First-principles data

a single N adatom on monolayer WS2 was studied in DFT-PBEsol (remark: not checked against measurements; the adatom is metastable, as it's lower once it enters or rearranges the surface), where its adsorption energy from the free atom (negative if bound) equals -1.652 eV.
An O atom (bonded to H and O; donating an H bond to N) of intact adsorbed H2O2 on bare β-Si3N4(0001) (coverage 0.67 per nm²) was studied in r²SCAN+rVV10 (remark: the surface is metastable, as it has a lower form; at best metastable, as a reacted form is lower), where its bond length O-H equals 1.03 Å, its bond length O-O equals 1.45 Å, its hydrogen-bond length from H to its acceptor (donated to N) equals 1.58 Å and its height above the adsorbate-free surface's top heavy atom equals 1.7 Å.
Within HSE06 + transition-state theory with a kT/h prefactor, a Si dangling bond (backed by three Si, a centre of the Pb family) near the interface of SiO2 on Si0.75Ge0.25(110) strained to Si (0.7 Å into the Si0.75Ge0.25 from interface 2, total charge 0, reaction: Si-H + H′2 → Si-H′ + HH′) (remark: one path at one site in one model; this method missed its lab check) is found to have a log10 of the zero-point-corrected forward rate per second (at 125 °C) of -17.2, a log10 of the zero-point-corrected forward rate per second (at 400 °C) of -4.6, a log10 of the zero-point-corrected reverse rate per second (at 125 °C) of -17.1 and a log10 of the zero-point-corrected reverse rate per second (at 400 °C) of -4.6.
the TiN/o-Hf₀.₅Zr₀.₅O₂/TiN stack in short circuit ((001)-oriented Pca2_1 film, Ti-terminated (111) electrodes) (8 cation planes thick, ordered alloy, rock-salt TiN strained to fit the film, abrupt single-domain model, polarization counted from cubic fluorite, with W in place of all the outermost cations and 1 O added for each outermost cation at its top interface, polarized away from the top interface) was studied in RPBE on r²SCAN+rVV10 geometries (remark: not checked against measurements; the film became distorted at an interface; the reference film became distorted at an interface), where its shift of the top interface's electron barrier from the stoichiometric interface's equals 1.17 eV.
The Li_Ga-Fᵢ associate in α-GaN (total magnetic moment 1 μB for q = -2 and 0 μB for q = -3) was studied in DD-r²SCAN + one-dimensional multiphonon theory with HSE06 coupling (remark: the pair isn't bound at some charges; from an extrapolated curve; other routes probably dominate; such values missed their lab check badly, and real capture can be far faster), where its direct multiphonon capture cross-section at 300 K (hole capture at charge -3) equals 2.6e-21 cm².
Within r²SCAN with semicore states, an In atom (bonded to 5 O at 2.07 to 2.22 Å) in a-InGaO (In:Ga = 2:1) (sample 3, generated by quenching, no defect introduced) (remark: such values missed their lab check, which had only other elements; a learned potential made the glass) is found to have a quadrupole coupling C_Q of ¹¹⁵In of -175 MHz.
The Pt_C defect in C (Fd-3m) (global-minimum configuration found for each charge state) was studied in DD-r²SCAN, where its relaxation volume (charge -1, Fermi level at the valence band top) equals 15.2 Å³, its relaxation volume (charge -1, Fermi level at the conduction band bottom) equals 14.4 Å³, its slope of the formation energy with tensile biaxial strain in the (001) plane (charge -1, Fermi level at the valence band top) equals -797 meV/% and its slope of the formation energy with tensile strain under uniaxial stress along [110] (charge -1, Fermi level at the valence band top) equals -394 meV/%.
SiH₂Cl₂(ads) → SiHCl₂(ads) + H(ads) over Cp-precovered (1.9 per nm²) Ni/Si-terminated NiSi(111) (surface cell area 1.54 nm²) was studied in harmonic transition-state theory on optB88-vdW//rev-vdW-DF2 (remark: the same calculation in rev-vdW-DF2 missed its lab check on clean surfaces' barriers; getting through the layer probably has a higher barrier; no saddle, as the path falls straight to the products), where its log10 of the backward rate constant in s⁻¹ (300 °C, per site at unit coverages) equals -0.5 and its log10 of the reaction probability per collision from the gas (300 °C, if the layer doesn't block it) equals -0.3.
Within r²SCAN on HSE06 geometries, the N_O-Zn_In associate in bixbyite In₂O₃ (Ia-3) (charge -1, spin 1/2, on the In site with 6 O at a mean 2.19 Å, about C1 symmetry, nucleus: O with 3 In at 2.13 to 2.22 Å and 1 Zn at 2.20 Å, 2.92 Å from the atom with the most spin) (remark: in a test radical the isotropic part was over 25% off the all-electron value) is found to have an isotropic ¹⁷O hyperfine coupling a of -8.11 MHz and an axial ¹⁷O hyperfine coupling b (A∥ = a + 2b) of -4.65 MHz.
An O atom (neighbours Ga at 1.82 Å (which has 4 O), Ga at 1.83 Å (4 O), Zn at 2.03 Å (4 O)) in a-GaZnO (Ga:Zn = 2:1) (quenched sample no. 3, free of defects, convolved with a 1 eV broadening function, energies calibrated on the observed peak of ZnO) was studied in LAK with a full core hole on r²SCAN geometries (remark: not checked against measurements; a learned potential made the glass), where its peak cross-section of the O K-edge absorption (1st of 4 peaks) equals 0.98 Mb, its peak cross-section of the O K-edge absorption (2nd of 4 peaks) equals 0.94 Mb, its peak cross-section of the O K-edge absorption (3rd of 4 peaks) equals 0.65 Mb and its peak cross-section of the O K-edge absorption (4th of 4 peaks) equals 0.42 Mb.
An O atom (neighbours In at 2.06 Å (which has 5 O), In at 2.10 Å (5 O), In at 2.15 Å (6 O)) in amorphous In-Zn oxide (In:Zn = 5:1) (defect-free, quenched sample 3, 1 eV broadening, energy scale calibrated to ZnO's measured peak) was studied in LAK with a full core hole on r²SCAN geometries (remark: such values missed their lab check; a learned potential made the glass), where its onset of the O K-edge absorption (where the cross-section reaches 0.25 Mb) equals 530.99 eV, its centroid of the O K-edge absorption (over 528 to 548 eV) equals 538.17 eV, its peak energy of the O K-edge absorption (1st of 3 peaks) equals 532.7 eV, its peak energy of the O K-edge absorption (2nd of 3 peaks) equals 537.9 eV and its peak energy of the O K-edge absorption (3rd of 3 peaks) equals 541.3 eV.
Within r²SCAN on r²SCAN+rVV10 geometries, the reaction Ga-O + HCl → Ga-Cl + H-O of one molecule with one Ga-O bond in Ga₂O₃ in the amorphous state (lowest value found among bonds of this type) (remark: the same calculation in r2SCAN+rVV10 missed its lab check on reaction energies; a learned potential made the glass; the search is unsure in glasses with a metal; the attacked bond doesn't fully break) is found to have a reaction energy (from the free gas and the empty glass, negative if favourable) of -1.30 eV.